Simulation summary

Task: estimate the DFT-PBE result for WVO4 in Cmmm.
Answer: lattice constant a 6.644 Å, lattice constant b 6.853 Å, lattice constant c 2.862 Å, density 7.614 g/cm³ and mean distance to the nearest neighbour 1.966 Å

Task: estimate the DFT-PBEsol result for rhombohedral ZrSn3S8 in R-3m ((0001)-plane biaxial strain: +3%).
Answer: lattice constant a 7.538 Å, lattice constant c 17.63 Å, density 4.042 g/cm³, mean distance to the nearest neighbour 2.582 Å, shortest distance from Zr to its first shell of neighbours 2.572 Å and longest distance from Zr to its first shell of neighbours 2.572 Å

Task: estimate the DFT-PBEsol result for SiGe3 in P-4m2 (+2.4% biaxial strain in the (001) plane).
Answer: lattice constant a 4.073 Å, lattice constant c 5.500 Å, density 4.476 g/cm³, mean distance to the nearest neighbour 2.448 Å, shortest distance from Ge to its first shell of neighbours 2.439 Å and longest distance from Ge to its first shell of neighbours 2.476 Å

Q: What does DFT-r2SCAN give for WTiS4 in Imma?
A: The lattice constant a is 6.658 Å, the lattice constant b is 6.998 Å, the lattice constant c is 9.637 Å, the density is 5.325 g/cm³, the mean distance to the nearest neighbour is 2.415 Å and the shortest distance from S to its first shell of neighbours is 2.411 Å.

Task: estimate the r2SCAN+D3(BJ) result for H4ScNF4 in I4/mcm (at 6 GPa) (remark: doubtful).
Answer: lattice constant a 5.301 Å, lattice constant c 12.74 Å and change in volume -9.728 %

Task: estimate the DFT-PBEsol result for tetragonal Hf2ZrNbO8 in P-4m2 ((001)-plane biaxial strain: -1.2%).
Answer: lattice constant a 3.513 Å, lattice constant c 10.25 Å, density 8.780 g/cm³, mean distance to the nearest neighbour 2.045 Å, shortest distance from Zr to its first shell of neighbours 2.059 Å and longest distance from Zr to its first shell of neighbours 2.059 Å

Task: estimate the DFT-PBEsol result for rhombohedral RuCoSi4 in R-3m (under an applied pressure of 2.5 GPa).
Answer: lattice constant a 3.723 Å, lattice constant c 20.15 Å, density 5.610 g/cm³ and mean distance to the nearest neighbour 2.293 Å

Q: What does DFT-PBEsol give for orthorhombic In2AlAsSb2 in F222 ((001)-plane biaxial strain: +1.5%)?
A: The lattice constant a is 3.125 Å, the lattice constant b is 7.966 Å, the lattice constant c is 23.59 Å, the density is 6.506 g/cm³, the mean distance to the nearest neighbour is 2.821 Å and the shortest distance from Al to its first shell of neighbours is 2.814 Å.

Task: estimate the DFT-PBE result for Nb2WMo in Pmm2.
Answer: lattice constant a 3.228 Å, lattice constant b 4.566 Å, lattice constant c 9.168 Å, density 11.44 g/cm³, mean distance to the nearest neighbour 2.775 Å and shortest distance from W to its first shell of neighbours 2.786 Å

Q: What does DFT-r2SCAN give for orthorhombic YSc5N6 in Pmmm?
A: The lattice constant a is 3.233 Å, the lattice constant b is 4.591 Å, the lattice constant c is 9.721 Å, the density is 4.578 g/cm³, the mean distance to the nearest neighbour is 2.260 Å and the shortest distance from Y to its first shell of neighbours is 2.296 Å.

Q: What does DFT-PBE give for Si2GeO6 in C2?
A: The lattice constant a is 8.781 Å, the lattice constant b is 4.992 Å, the lattice constant c is 5.561 Å, the density is 3.062 g/cm³, the mean distance to the nearest neighbour is 1.642 Å and the β of the conventional cell is 90.63 °.

Q: What does DFT-PBEsol give for monoclinic RuPtNi2Ge4 in Pm ((001)-plane biaxial strain: +1.2%)?
A: The lattice constant a is 5.434 Å, the lattice constant b is 3.588 Å, the lattice constant c is 5.985 Å, the density is 10.02 g/cm³, the mean distance to the nearest neighbour is 2.411 Å and the shortest distance from Ni to its first shell of neighbours is 2.407 Å.

Q: What does DFT-PBE give for rhombohedral zirconium silicate in R-3m?
A: The lattice constant a is 5.547 Å, the lattice constant c is 30.93 Å, the density is 2.216 g/cm³, the mean distance to the nearest neighbour is 1.756 Å, the shortest distance from Zr to its first shell of neighbours is 1.909 Å and the longest distance from Zr to its first shell of neighbours is 2.005 Å.
Experimentally, ZrSiO4 (zircon, I41/amd) has a density of 4.5 g/cm³ (approximate theoretical density).

Task: estimate the DFT-PBEsol result for CdZnO2 in P3m1 (-0.75% biaxial strain in the (0001) plane).
Answer: lattice constant a 3.357 Å, lattice constant c 17.02 Å, density 6.293 g/cm³, mean distance to the nearest neighbour 2.030 Å, shortest distance from Zn to its first shell of neighbours 1.936 Å and longest distance from Zn to its first shell of neighbours 2.026 Å

Q: What does DFT-PBE give for orthorhombic RuFe in Cmmm (under an applied pressure of 16 GPa)?
A: The lattice constant a is 2.793 Å, the lattice constant b is 4.270 Å, the lattice constant c is 4.147 Å, the density is 10.54 g/cm³, the mean distance to the nearest neighbour is 2.500 Å and the shortest distance from Fe to its first shell of neighbours is 2.500 Å.

Task: estimate the DFT-r2SCAN result for CdMg2ZnS3Se in Cm.
Answer: lattice constant a 8.105 Å, lattice constant b 8.096 Å, lattice constant c 5.675 Å, density 3.582 g/cm³, mean distance to the nearest neighbour 2.419 Å and β of the conventional cell 90.28 °